DFT results

When a Zn atom (bonded to 4 O; 3.70 Å from the defect) at an O vacancy holding two H (charge +2; as one H on metal and a hydroxyl; the missing O was bonded to 2 Ga and 1 Zn; nearest metals Ga at 1.7 Å, Ga at 2.1 Å, Zn at 2.2 Å, Zn at 3.3 Å and Zn at 3.5 Å) in non-crystalline Ga-Zn oxide of metal composition Ga:Zn = 1:1 is calculated with LAK on r²SCAN geometries (remark: such values missed their lab check; a learned potential made the glass), the ⁶⁷Zn NQCC (C_Q) is 24.2 MHz. When a Zn atom (bonded to 4 O; 3.39 Å from the defect) at interstitial H (charge +1; as a hydroxyl; nearest metals Zn at 2.4 Å, Zn at 2.4 Å, Ga at 2.7 Å, In at 2.9 Å and Zn at 3.4 Å) in low-density a-InGaZnO₄ (ρ = 4.75 g/cm³) is calculated with DFT (r2SCAN) (remark: such values missed their lab check; a learned potential made the glass; the sign means little, as η is near 1), the ⁶⁷Zn NQCC (C_Q) is 33.7 MHz and the quadrupole asymmetry parameter η is 0.96. When a Zn atom (bonded to 4 O; 3.75 Å from the defect) at interstitial H (charge -1; as H on metal; nearest metals Ga at 1.6 Å, In at 2.2 Å, Zn at 2.5 Å, In at 3.4 Å and Ga at 3.5 Å) in amorphous 1:1:4 indium-gallium-zinc oxide is calculated with LAK on r²SCAN geometries (remark: such values missed their lab check; a learned potential made the glass; usually not the lowest form at this charge; includes a lasting rearrangement of the glass; the sign means little, as η is near 1), the ⁶⁷Zn NQCC (C_Q) is 15.9 MHz. We ran HSE06 on r²SCAN geometries on a Zn atom (neighbours O at 1.84, 1.93 and 1.96 Å; nearest metal In at 2.84 Å; 2.28 Å from the defect) at an O vacancy (charge +2; the missing O was bonded to 1 In, 1 Ga and 2 Zn; nearest metals Zn at 2.3 Å, In at 2.7 Å, Zn at 2.7 Å, Ga at 2.9 Å and Ga at 3.3 Å) in amorphous 3:1:2 indium-gallium-zinc oxide (remark: such values missed their lab check; a learned potential made the glass) and found that its ⁶⁷Zn NQCC (C_Q) is 39.2 MHz and its quadrupole asymmetry parameter η is 0.52. We ran HSE06 on r²SCAN geometries on a Zn atom (bonded to 4 O; 3.28 Å from the defect) at interstitial H (charge +1; as a hydroxyl; nearest metals Ga at 2.4 Å, Zn at 2.5 Å, Zn at 2.6 Å, Ga at 2.8 Å and Zn at 3.1 Å) in non-crystalline Ga-Zn oxide of metal composition Ga:Zn = 1:2 (remark: such values missed their lab check; a learned potential made the glass) and found that its ⁶⁷Zn NQCC (C_Q) is 28.9 MHz. We ran DFT (r2SCAN) on a Zn atom (neighbours O at 1.88, 1.95 and 1.97 Å; H at 1.68 Å; nearest metal Zn at 2.88 Å; 1.68 Å from the defect) at an O vacancy holding one H (charge -1; as H on metal; the missing O was bonded to 3 In; nearest metals In at 1.8 Å, In at 2.0 Å, In at 2.5 Å, Zn at 2.6 Å and In at 3.6 Å) in amorphous 3:1:1 indium-gallium-zinc oxide (remark: such values missed their lab check; a learned potential made the glass; metals trap two of the electrons, and in HSE06 such forms are almost never as stable as charge +1) and found that its ⁶⁷Zn NQCC (C_Q) is 17.2 MHz and its quadrupole asymmetry parameter η is 0.42. When a Zn atom (bonded to 4 O at 1.94 to 2.02 Å) in non-crystalline In-Zn oxide of metal composition In:Zn = 1:1 (quenched structure 4, no defects) is calculated with r²SCAN with semicore states (remark: such values missed their lab check; a learned potential made the glass), the ⁶⁷Zn NQCC (C_Q) is -15.2 MHz. We ran LAK on r²SCAN geometries on a Zn atom (bonded to 4 O; 3.97 Å from the defect) at interstitial H (charge +1; as a hydroxyl; nearest metals Zn at 2.4 Å, Zn at 2.4 Å, In at 2.7 Å, In at 2.8 Å and In at 2.8 Å) in amorphous In-Ga-Zn oxide (In:Ga:Zn = 2:1:3) (remark: such values missed their lab check; a learned potential made the glass) and found that its ⁶⁷Zn NQCC (C_Q) is -12.3 MHz. When a Zn atom (bonded to 5 O; to 4 O without the defect; 2.29 Å from the defect) at interstitial H (charge -1; as a hydroxyl; nearest metals Zn at 2.1 Å, Zn at 2.3 Å, Ga at 2.3 Å, In at 2.7 Å and In at 3.0 Å) in amorphous In-Ga-Zn oxide (In:Ga:Zn = 2:1:1) is calculated with HSE06 on r²SCAN geometries (remark: such values missed their lab check; a learned potential made the glass; it may ionize in a larger cell; metals trap two of the electrons, and in HSE06 such forms are almost never as stable as charge +1), the ⁶⁷Zn NQCC (C_Q) is 18.0 MHz. We ran LAK on r²SCAN geometries on a Zn atom (bonded to 4 O at 1.93 to 2.04 Å) (the higher in coupling of 2 such) in non-crystalline In-Zn oxide of metal composition In:Zn = 1:3 (quenched structure 4, no defects) (remark: such values missed their lab check; a learned potential made the glass) and found that its ⁶⁷Zn NQCC (C_Q) is 22.6 MHz. When a Zn atom (bonded to 5 O; 3.31 Å from the defect) at interstitial H (charge -1; as H on metal; nearest metals Zn at 1.6 Å, Zn at 1.7 Å, Zn at 2.4 Å, Zn at 2.6 Å and Zn at 3.1 Å) in amorphous In-Zn oxide (In:Zn = 1:5) is calculated with LAK on r²SCAN geometries (remark: such values missed their lab check; a learned potential made the glass; usually not the lowest form at this charge), the ⁶⁷Zn NQCC (C_Q) is 22.8 MHz. When a Zn atom (neighbours O at 1.93, 2.00 and 2.03 Å; H at 1.66 Å; nearest metal Zn at 2.57 Å; 1.66 Å from the defect) at interstitial H (charge -1; as H on metal; nearest metals Zn at 1.7 Å, Zn at 1.8 Å, Ga at 2.2 Å, Zn at 2.9 Å and Zn at 3.1 Å) in amorphous 1:1:2 indium-gallium-zinc oxide is calculated with DFT (r2SCAN) (remark: such values missed their lab check; a learned potential made the glass; usually not the lowest form at this charge; includes a lasting rearrangement of the glass), the ⁶⁷Zn NQCC (C_Q) is -18.0 MHz and the quadrupole asymmetry parameter η is 0.56. We ran DFT (r2SCAN) on a Zn atom (bonded to 4 O; 3.99 Å from the defect) at interstitial H (charge -1; as a hydroxyl; nearest metals In at 2.6 Å, In at 2.8 Å, Zn at 2.8 Å, In at 2.9 Å and Zn at 3.0 Å) in amorphous 4:2:3 indium-gallium-zinc oxide (remark: such values missed their lab check; a learned potential made the glass; it may ionize in a larger cell; metals trap two of the electrons, and in HSE06 such forms are almost never as stable as charge +1) and found that its ⁶⁷Zn NQCC (C_Q) is -21.1 MHz and its quadrupole asymmetry parameter η is 0.39. We ran DFT (r2SCAN) on a Zn atom (bonded to 4 O; to 5 O without the defect; 3.23 Å from the defect) at an O vacancy holding one H (charge +1; as H on metal; the missing O was bonded to 1 In and 2 Ga; nearest metals Ga at 2.1 Å, Ga at 2.4 Å, In at 2.7 Å, Zn at 3.2 Å and Zn at 3.2 Å) in amorphous 2:1:2 indium-gallium-zinc oxide (remark: such values missed their lab check; a learned potential made the glass) and found that its ⁶⁷Zn NQCC (C_Q) is -17.9 MHz and its quadrupole asymmetry parameter η is 0.64. We ran HSE06 on r²SCAN geometries on a Zn atom (bonded to 4 O; 2.70 Å from the defect) at interstitial H (charge +1; as a hydroxyl; nearest metals Zn at 2.4 Å, Zn at 2.5 Å, Zn at 2.7 Å, Ga at 3.1 Å and Ga at 3.1 Å) in amorphous In-Ga-Zn oxide (In:Ga:Zn = 1:2:1) (remark: such values missed their lab check; a learned potential made the glass) and found that its ⁶⁷Zn NQCC (C_Q) is -13.8 MHz. When a Zn atom (neighbours O at 1.91, 1.95 and 2.01 Å; H at 1.66 Å; nearest metal Ga at 2.76 Å; 1.5 Å from the defect) at an O vacancy holding one H (charge +1; as H on metal; the missing O was bonded to 1 Ga and 3 Zn; nearest metals Zn at 1.5 Å, Zn at 2.1 Å, Zn at 2.1 Å, Ga at 2.4 Å and Zn at 3.4 Å) in non-crystalline Ga-Zn oxide of metal composition Ga:Zn = 1:5 is calculated with HSE06 on r²SCAN geometries (remark: such values missed their lab check; a learned potential made the glass), the ⁶⁷Zn NQCC (C_Q) is 16.5 MHz and the quadrupole asymmetry parameter η is 0.77. We ran LAK on r²SCAN geometries on a Zn atom (bonded to 5 O at 1.94 to 2.22 Å) in amorphous In-Zn oxide (In:Zn = 1:2) (defect-free, quenched sample 1) (remark: such values missed their lab check; a learned potential made the glass) and found that its ⁶⁷Zn NQCC (C_Q) is -29.5 MHz. We ran HSE06 on r²SCAN geometries on a Zn atom (bonded to 5 O; 2.77 Å from the defect) at an O vacancy holding one H (charge -1; as H on metal; the missing O was bonded to 3 In and 1 Ga; nearest metals Ga at 1.6 Å, In at 1.7 Å, In at 2.3 Å, In at 2.5 Å and Ga at 3.7 Å) in amorphous 3:2:1 indium-gallium-zinc oxide (remark: such values missed their lab check; a learned potential made the glass; it may ionize in a larger cell; metals trap two of the electrons, and in HSE06 such forms are almost never as stable as charge +1) and found that its ⁶⁷Zn NQCC (C_Q) is 19.6 MHz. When a Zn atom (bonded to 4 O; 3.17 Å from the defect) at an O vacancy (charge +2; the missing O was bonded to 1 Ga and 3 Zn; nearest metals Zn at 2.1 Å, Zn at 2.4 Å, Ga at 2.5 Å, Ga at 2.9 Å and Zn at 3.2 Å) in amorphous 1:3:6 indium-gallium-zinc oxide is calculated with HSE06 on r²SCAN geometries (remark: such values missed their lab check; a learned potential made the glass; the structure isn't a minimum in HSE06; includes a lasting rearrangement of the glass), the ⁶⁷Zn NQCC (C_Q) is -32.2 MHz. We ran DFT (r2SCAN) on a Zn atom (bonded to 4 O; 2.79 Å from the defect) at an O vacancy holding two H (charge 0; as two H on metals; the missing O was bonded to 3 Ga; nearest metals Ga at 1.9 Å, Ga at 2.0 Å, Ga at 2.4 Å, Ga at 3.3 Å and Ga at 3.4 Å) in non-crystalline Ga-Zn oxide of metal composition Ga:Zn = 2:1 (remark: such values missed their lab check; a learned potential made the glass) and found that its ⁶⁷Zn NQCC (C_Q) is -13.8 MHz and its quadrupole asymmetry parameter η is 0.62. We ran LAK on r²SCAN geometries on a Zn atom (bonded to 3 O; to 4 O without the defect; 3.50 Å from the defect) at interstitial H (charge -1; as H on metal; nearest metals In at 1.8 Å, In at 2.0 Å, Ga at 3.2 Å, In at 3.3 Å and Zn at 3.5 Å) in amorphous 10:1:1 indium-gallium-zinc oxide (remark: such values missed their lab check; a learned potential made the glass; usually not the lowest form at this charge) and found that its ⁶⁷Zn NQCC (C_Q) is 44.3 MHz. We ran HSE06 on r²SCAN geometries on a Zn atom (bonded to 4 O; 3.27 Å from the defect) at an O vacancy holding two H (charge +2; as one H on metal and a hydroxyl; the missing O was bonded to 1 In and 2 Ga; nearest metals Ga at 2.0 Å, In at 2.0 Å, Ga at 2.5 Å, Zn at 3.5 Å and Ga at 3.5 Å) in amorphous 2:3:1 indium-gallium-zinc oxide (remark: such values missed their lab check; a learned potential made the glass) and found that its ⁶⁷Zn NQCC (C_Q) is 15.1 MHz. When a Zn atom (bonded to 5 O; 3.28 Å from the defect) at an O vacancy holding one H (charge +1; as H on metal; the missing O was bonded to 1 In, 1 Ga and 1 Zn; nearest metals Zn at 1.7 Å, Ga at 2.0 Å, In at 2.6 Å, Ga at 3.1 Å and Ga at 3.2 Å) in amorphous 1:3:2 indium-gallium-zinc oxide is calculated with LAK on r²SCAN geometries (remark: such values missed their lab check; a learned potential made the glass), the ⁶⁷Zn NQCC (C_Q) is 17.5 MHz. We ran HSE06 on r²SCAN geometries on a Zn atom (bonded to 4 O; to 5 O without the defect; 2.46 Å from the defect) at interstitial H (charge -1; as a hydroxyl; nearest metals Zn at 2.4 Å, Zn at 2.5 Å, In at 2.7 Å, In at 2.7 Å and In at 3.5 Å) in non-crystalline In-Zn oxide of metal composition In:Zn = 5:1 (remark: such values missed their lab check; a learned potential made the glass; it may ionize in a larger cell; metals trap two of the electrons, and in HSE06 such forms are almost never as stable as charge +1; includes a lasting rearrangement of the glass) and found that its ⁶⁷Zn NQCC (C_Q) is 36.2 MHz.